Simulation summary

Formula, Case, Theory, Remark, NQCC C_Q for ¹⁷O [MHz]
low-density amorphous structure of InGaZnO4 at 5.24 grams per cubic centimetre, "O atom (bonded to 1 In and 2 Ga at 1.81 to 2.08 Å), defect-free, quenched sample 6", r²SCAN with semicore states, such values missed their lab check; a learned potential made the glass, 5.11
amorphous In-Ga-Zn oxide (In:Ga:Zn = 3:1:2), "O atom (bonded to 1 In, 1 Ga and 1 Zn; 2.98 Å from the defect) at an O vacancy (charge 0; the missing O was bonded to 1 In, 1 Ga and 2 Zn; nearest metals Ga at 1.8 Å, Zn at 1.9 Å, Zn at 2.4 Å, In at 2.5 Å and In at 3.4 Å)", HSE06 on r²SCAN geometries, such values missed their lab check; a learned potential made the glass, 4.88